O6 Ru1 Te1 Tl1(11-20) (space group P312, trigonal), d_slab = 7.9 Å by HSE06 -> maximum local spin moment 1.641 μ_B